According to PBEsol, a substitutional Rh impurity at the Si site (Rh_Si) in Bi4Si3O12 [I-43d] (1 in every 6 substituted) has a net spin moment of the cell of 0.999 μB and a largest spin moment on one atom of 0.532 μB.
According to LDA, a substitutional Cd impurity at the Al site (Cd_Al) (site 2 of 3) in ScGa3Al3N7 [Cm] (1 in every 9 substituted) has a net spin moment of the cell of 0.999 μB and a largest spin moment on one atom of 0.232 μB.
At the PBEsol level, a substitutional Nb impurity at the Ge site (Nb_Ge) (6-fold site) in monoclinic CaGe2O5 (1 in every 8 substituted) (remark: doubtful: the moment doesn't fit the electron count, so bands are partly filled on this k-mesh) shows a net spin moment of the cell of 0.833 μB and a largest spin moment on one atom of 0.364 μB.
According to PBEsol, a substitutional Hf impurity at the Ca site (Hf_Ca) (6-fold site) in Ca4IrO6 [R-3c] (1 in every 16 substituted) has a net spin moment of the cell of 2 μB and a largest spin moment on one atom of 0.340 μB.